Computed values

Within HSE, Hf<sub>Al</sub>-Y<sub>Al</sub> in 2H-AlN (charge 0, spin 1/2, about C1 symmetry, nucleus: Al with 4 N at 1.85 to 1.92 Å, 3.07 Å from the atom with the most spin) (remark: the isotropic part lacks core polarization) is found to have a principal ²⁷Al hyperfine coupling of smallest magnitude of -1.57 MHz, a ²⁷Al principal hyperfine constant A<sub>ii</sub> (middle in magnitude) of -1.64 MHz and a ²⁷Al principal hyperfine constant A<sub>ii</sub> (largest in magnitude) of 15.0 MHz.
Within HSE, Hf<sub>Al</sub>-Vac<sub>O</sub> in sapphire (Al<sub>2</sub>O<sub>3</sub>) (charge -2, spin 1/2, about C1 symmetry, nucleus: Al with 3 O at 1.92 to 2.08 Å, 2.63 Å from the atom with the most spin) (remark: the isotropic part lacks core polarization) is found to have a principal ²⁷Al hyperfine coupling of smallest magnitude of 268 MHz, a ²⁷Al principal hyperfine constant A<sub>ii</sub> (middle in magnitude) of 270 MHz and a ²⁷Al principal hyperfine constant A<sub>ii</sub> (largest in magnitude) of 318 MHz.